kesterite Cu2ZnGeTe4, V_Cu migration, path: the easiest by r²SCAN+rVV10 on a learned potential's paths => barrier height for migration 0.99 eV
4H-SiC, Zr diffusing interstitially, charge state +4 by CCSD(T) embedded in RPA+ (remark: this method missed its lab check) => E_mig (within the (0 0 1) plane) 2.01 eV
Nb in Im-3m, Mn migration by the vacancy mechanism, bcc, on Nb's site, paired with a vacancy of Nb by r2SCAN => migration energy (Em) for three-dimensional transport 0.79 eV, highest saddle-point energy for solute jumps 0.79 eV, Ea for diffusion 3.39 eV, E_f^vac 2.82 eV, dopant–vacancy binding energy (positive for a bound pair) 0.22 eV
wurtzite ZnO, Pt diffusing interstitially, charge state +1, unpaired electrons: 1 by r2SCAN (remark: this method missed its lab check) => E_mig (within the (0 0 1) plane) 0.67 eV